Simulation summary

Calculations on CsKAg2O4 (C2) (-3% biaxial strain in the (001) plane) with DFT-HSE06 yield a calculated minimum direct energy gap of 3.069 eV.
With GW (G0W0@r2SCAN), we obtain for Ga4Al3PAs6 (R3m) (on the lattice of In4Al3PAs6) a calculated minimum direct energy gap of 1.061 eV.
Calculations on MgIn2SeS2Te (#1) with SOGGA11-X yield a calculated minimum direct energy gap of 3.831 eV.
With DFT-HSE06, we obtain for BAl6Sb6As (#160) a calculated minimum direct energy gap of 0.271 eV.
Calculations on LiBeP (#166) with GW (G0W0@PBEsol) yield a calculated minimum direct energy gap of 3.135 eV.
Calculations on SrCa2F6 (#162) (+1.6% biaxial strain in the (0001) plane) with DFT-HSE06 yield a calculated minimum direct energy gap of 8.660 eV, an energy relative to the unstrained structure of 1.960 meV per atom and an average in-plane stress (tensile positive) of 1.161 GPa.
Calculations on Ga2AlNP2 (#119) (-1.5% uniaxial strain along [001]) with revPBE0 yield a calculated minimum direct energy gap of 2.377 eV.
With DFT-r2SCAN, we obtain for Li6S2Se (#139) (+0.75% biaxial strain in the (001) plane) a calculated minimum direct energy gap of 3.940 eV.
Calculations on PbAl2ZrO6 (#164) with B1WC yield a calculated minimum direct energy gap of 2.414 eV.
With DD-r2SCANH, we obtain for Ba4P2ClBr (#10) a calculated minimum direct energy gap of 2.479 eV.
Calculations on Na2Bi2O2SSe (P4mm) (-0.75% uniaxial strain along [001]) with OFR2 yield a calculated minimum direct energy gap of 1.438 eV.
Calculations on K2NaAsBr2Cl4 (I4/mmm) with DD-r2SCANH yield a calculated minimum direct energy gap of 5.114 eV.